| crystal | space group | case | theory | remark | result |
|---|---|---|---|---|---|
| monoclinic HfO2 | P21/c | C on O's site next to Sn on Hf's site, on the O site with 3 Hf neighbours at a mean 2.08 Å, net spin 2 μB at charge 0 and 1 μB at charge -1, in a metastable form at charge -1 | HSE06 | one charge is never the lowest (negative U); the spin is unsure | mass-weighted lattice relaxation ΔQ between the 0 and -1 charge states 2.51 amu^½ Å; maximum ionic displacement between the 0 and -1 charge states 0.14 Å |
| alpha-Al2O3 | R-3c | N on O's site, net spin 1 μB at charge +4 and 0 μB at charge +3 | HSE06 | it has rearranged away from the named sites; the same atoms are lower as another defect; an unsure charge correction | mass-weighted lattice relaxation ΔQ between the +4 and +3 charge states 1.86 amu^½ Å; maximum ionic displacement between the +4 and +3 charge states 0.22 Å |
| near-interface C vacancy at nitrided SiO2 on the polar faces of 4H-SiC | - | 5.8 Å into the 4H-SiC from interface 2, the C face, (000-1), of 4H-SiC against nitrided SiO2, at a site bonded to 4 Si | HSE06 | one site in one model; this method missed its lab check; includes rebonding | 1D configuration coordinate offset ΔQ, charge states 0/-2 6.1 amu^½ Å |
| InGaZnO4 | P2/m | Ga on Zn's site next to a vacancy of In, with its cations ordered, on the In site with 6 O neighbours at a mean 2.19 Å, net spin 2 μB at charge +2 and 1 μB at charge +1 | r²SCAN | the same atoms are lower as another defect; one charge would lose its carrier to a band | mass-weighted lattice relaxation ΔQ between the +2 and +1 charge states 1.62 amu^½ Å; maximum ionic displacement between the +2 and +1 charge states 0.11 Å |
| Si | - | nearest-neighbor Ga_Si–Sn_Si pair, total magnetic moment 1 μB for q = 0 and 0 μB for q = -1 | HISS | the pair isn't bound at some charges | mass-weighted lattice relaxation ΔQ between the 0 and -1 charge states 1.51 amu^½ Å; maximum ionic displacement between the 0 and -1 charge states 0.09 Å |
| interstitial O near the interface of amorphous HfO2 on amorphous Al2O3 | - | 5.1 Å into the amorphous Al2O3 from interface 2, bonded to 2 O at charge +2, bonded to 3 Al at charge -2 | HSE06 | one site in one model; a metastable level; the defect moves or rebonds away from this site; this method missed its lab check; includes rebonding | 1D configuration coordinate offset ΔQ, charge states 0/-1 6.8 amu^½ Å |
| alpha-quartz SiO2 | - | B_i defect, total magnetization (μB): 0 for q = -1, 1 for q = -2, metastable minimum for q = -2 | HSE06 | - | mass-weighted lattice relaxation ΔQ between the -1 and -2 charge states 3.50 amu^½ Å; maximum ionic displacement between the -1 and -2 charge states 0.47 Å |
| O interstitial near the SiO2/Si3N4 interface | - | d = 3.0 Å from interface 1 into a-SiO2, bonding: 2 Si (q = 0), 2 Si (q = -2) | HSE06 | one site in one model; the defect moves or rebonds away from this site; not converged with the cell's size; this method missed its lab check; includes rebonding | 1D configuration coordinate offset ΔQ, charge states 0/-2 21.5 amu^½ Å |
| H interstitial near the amorphous La2O3/amorphous SiO2 interface | - | amorphous SiO2 layer, 2.4 Å away from interface 1, bonded to 1 oxygen when the charge is +1 and to 1 silicon when it is -1 | HSE06 | one site in one model; a metastable level; this method missed its lab check; includes rebonding | 1D configuration coordinate offset ΔQ, charge states +1/0 4.2 amu^½ Å |
| GaN | - | nearest-neighbor Li_Ga–Mg_Ga pair, total magnetic moment 2 μB for q = +1 and 1 μB for q = 0 | HSE06 | the same atoms are lower as another defect | mass-weighted lattice relaxation ΔQ between the +1 and 0 charge states 2.16 amu^½ Å; maximum ionic displacement between the +1 and 0 charge states 0.13 Å |
| 3C-SiC | - | Si_i defect, total magnetic moment 1 μB for q = +3 and 2 μB for q = +2 | r²SCAN | the spin is unsure; depends on the cell's size | mass-weighted lattice relaxation ΔQ between the +3 and +2 charge states 0.33 amu^½ Å; maximum ionic displacement between the +3 and +2 charge states 0.02 Å |
| C | Fd-3m, no. 227 | Ag_C defect, total magnetic moment 1 μB for q = +2 and 2 μB for q = +1 | r²SCAN | the spin is unsure | mass-weighted lattice relaxation ΔQ between the +2 and +1 charge states 1.11 amu^½ Å; maximum ionic displacement between the +2 and +1 charge states 0.09 Å |
| hexagonal La2O3 | P-3m1, no. 164 | N_O defect, total magnetic moment 1 μB for q = 0 and 0 μB for q = -1 | DD-r2SCAN | - | mass-weighted lattice relaxation ΔQ between the 0 and -1 charge states 2.79 amu^½ Å; maximum ionic displacement between the 0 and -1 charge states 0.08 Å |
| antiferrodistortive SrTiO3 | - | Os_Ti defect, total magnetic moment 1 μB for q = -1 and 0 μB for q = -2 | r²SCAN | depends on the cell's size; may include a distortion of the host itself | mass-weighted lattice relaxation ΔQ between the -1 and -2 charge states 0.85 amu^½ Å; maximum ionic displacement between the -1 and -2 charge states 0.03 Å |
| ordered Hf0.5Zr0.5O2 | Pc, no. 7 | nearest-neighbor W_Hf–H_i pair, total magnetic moment 0 μB for q = +3 and 1 μB for q = +2 | HISS | the pair isn't bound at some charges | mass-weighted lattice relaxation ΔQ between the +3 and +2 charge states 2.06 amu^½ Å; maximum ionic displacement between the +3 and +2 charge states 0.15 Å |
| cubic Y2O3 | Ia-3, no. 206 | Sb_Y defect, 6-coordinate Y site, mean Y–O bond length 2.28 Å, spin-only moments 1 μB (charge +1) and 0 μB (charge 0) | DD-r2SCAN | one charge is never the lowest (negative U) | mass-weighted lattice relaxation ΔQ between the +1 and 0 charge states 2.77 amu^½ Å; maximum ionic displacement between the +1 and 0 charge states 0.33 Å |